We ran r2SCAN+SOC on Ca3Cu2 in P4/mbm, No. 127 and found that its density of states within about 0.4 eV of the Fermi energy is 0.643 states/eV per atom.
We ran DD-RSH-CAM on Al4BaS6Se in P1, No. 1 (middle one of the dopant pairs) and found that its calculated largest energy gap near the Fermi level is 4.740 eV and its calculated electronic gap between occupied and empty levels is 4.740 eV.
When the (010) surface of MgZnS2 in Pnma (7.3 Å film) is calculated with HISS (remark: doubtful: the cells may differ in a second way, such as a distortion that only some of them made, so their differences needn't come from the stated change), the E_vac − E_VBM is 7.28 eV.
When IrLi4O4 in I4/m, No. 87 is calculated with MACE-MPA-0 (machine-learned potential) (remark: not the ground state; doubtful: it relaxed to a cell whose proportions differ from the given one's by over 8%; without LO-TO splitting), the highest-frequency Γ mode without LO–TO splitting is 603 cm-1.
We ran revM06 on a neutral O vacancy (4-fold site) in In6ReO12 in R-3 (38-atom cell) (remark: doubtful) and found that its calculated largest energy gap near the Fermi level is 3.113 eV.
We ran PET-OMat-S (machine-learned potential) on the Nb_Ti defect (13-fold site) in In3O2Ti9 in P-3m1, No. 164 (1/18 substitution) and found that its substitution energy is 0.45 eV.
We ran r²SCAN on the (100) surface of In5PAs2Sb2 in Imm2 (8.8 Å film) and found that its average nearest-neighbour interatomic distance is 2.633 Å, its height difference between the highest and lowest nuclei in the film is 7.611 Å and its shortest interatomic distance d_min is 2.525 Å.
When an AgAu(001) slab in Imma, No. 74 (12.1-Å-thick slab) is calculated with MACE-MPA-0 (machine-learned potential), the γ_surf is 0.83 J m⁻².
We ran r²SCAN on an AgInSn2(110) slab in P4/mmm, No. 123 (11.7-Å-thick slab) and found that its average nearest-neighbour interatomic distance is 3.005 Å, its height difference between the highest and lowest nuclei in the film is 9.605 Å and its shortest interatomic distance d_min is 2.864 Å.
We ran MACE-MPA-0 (machine-learned potential) on GaInK2S4 in Pc, No. 7 and found that its average volume per atom is 28.2 Å^3/atom.
When a β-barium hexafluorozirconate(110) slab (12.6-Å-thick slab) is calculated with HSE06, the E_vac − E_VBM is 9.85 eV.
We ran HSE06 on CuGa3La2Zn4 in C222, No. 21 and found that its density of states within about 0.4 eV of the Fermi energy is 0.382 states/eV per atom.
When Te substituting for Ge in ZrGeO4 in I41/a (1 in 4) is calculated with N12, the substitution energy is 3.67 eV.
When RbSb2 in C2/m, No. 12 is calculated with HISS, the calculated band-gap energy is 1.06 eV.
When SrB2MnO6 in R-3 is calculated with MS1, the maximum site-projected spin moment is 2.758 Bohr magnetons.
We ran PBEsol on a (001) film of RbAgS3 (about 10 Å thick (on the ordered crystal's own axes), with O for the outermost S) and found that its calculated band-gap energy is 1.04 eV.
When Ti6Al3C2N in P6322 is calculated with PET-OMat-S (machine-learned potential), the average volume per atom is 13.7 Å^3/atom.
When an AlCoCu2(010) slab in C2/m, No. 12 (4.0-Å-thick slab) is calculated with r2SCAN+rVV10, the spin polarisation of the electronic states near the Fermi level is -2.96 % and the maximum site-projected spin moment is 1.767 Bohr magnetons.
When the Zr_W defect (site 1 of 2) in MoP4TaW2 in P3m1, No. 156 (1/8 substitution) is calculated with PBEsol, the density of states within about 0.4 eV of the Fermi energy is 0.384 states/eV per atom.
When the Nb_Si defect in thortveitite-type indium disilicate (Nb doping level: 12.5%) is calculated with r²SCAN, the cell parameter a is 6.665 Å, the b-axis lattice constant is 8.736 Å, the c-axis length is 4.798 Å, the doped-site bond distance d_avg, averaged over the 4 nearest neighbours is 1.856 Å and the per-atom volume change ΔV/V0 is 3.466 %.
We ran PBEsol on the Co_Ge defect in Y2GeO5 (yttrium oxyorthogermanate) in C2/c, No. 15 (1/4 substitution) and found that its total magnetic moment per cell is 5 Bohr magnetons and its maximum site-projected spin moment is 2.905 Bohr magnetons.
We ran N12 on an AlCaCu2(10-10) slab in P63/mmc, No. 194 (3.6-Å-thick slab) and found that its calculated band-gap energy is 0.00 eV.
When the v_W^× defect (next to 6 Se) in S4Se4VW3 in P3m1, No. 156 (36-atom supercell) is calculated with r2SCAN+D3(BJ), the density of states within about 0.4 eV of the Fermi energy is 0.303 states/eV per atom, the spin polarisation of the electronic states near the Fermi level is -11.58 %, the total magnetic moment per cell is 3.009 Bohr magnetons and the maximum site-projected spin moment is 0.983 Bohr magnetons.
We ran r2SCAN+D3(BJ) on VPt2S4Te2 in C2/m and found that its average interlayer distance d is 5.809 Å.